DFT-r2SCAN predicts that the Hf-O pair (Hf_{La}–O_{i}) in A-La2O3 (charge -1, atom: O with 1 Hf at 2.03 Å and 3 La at 2.49 to 2.58 Å, 2.0 Å from the defect) has a Bader charge of O (ground state) of -1.37 e and a change in the Bader charge of O (from the perfect crystal) of -0.01 e. DFT-r2SCAN gives Cl on O's site next to a vacancy of Zr in monoclinic ZrO2 (space group P21/c) (charge -1, on the O site with 3 Zr at 2.05 to 2.16 Å) a Bader charge of O (one atom 4.0 Å from the defect's centre) of -1.36 e and a Bader charge of O (one atom 4.9 Å from the defect's centre) of -1.29 e. r2SCAN on r2SCAN+rVV10 geometries gives a surface O atom (bonded to H and Si, and to Ga of the adsorbate; donating an H bond to O; 0.1 Å below the adsorbate-free surface's top heavy atom) beside intact adsorbed GaBr3 on α-cristobalite SiO2(101) with 4.9 single silanols per nm² (coverage 0.61 per nm²) a Bader charge of O (ground state) of -1.48 e and a Bader charge of O (with the core hole, counting its charge) of -1.06 e. r2SCAN on r2SCAN+rVV10 geometries gives a surface O atom (bonded to 2 Hf, and to S of the adsorbate; 0.2 Å above the adsorbate-free surface's top heavy atom) beside reacted SOCl2 (split into ClOS (on Hf and O) and Cl (on Hf)) on clean m-HfO2(-111) (coverage 0.76 per nm²) (remark: other products may be lower) a Bader charge of O (ground state) of -1.34 e and a Bader charge of O (with the core hole, counting its charge) of -0.81 e.